HSE06 run on CaCoF₄ [I4₁/a], (001) surface plane, t_film = 8.2 Å finished: total magnetic moment per atom = 0.50 μB/atom